Simulation summary

We ran r2SCAN+D3(BJ) on Ba4Cl3FAt4 in I-42m and found that its electron effective mass is 0.49 m0.
When Mg3ZnS2SeTe in Pm is calculated with DFT-r2SCAN, the electron effective mass is 0.22 m0.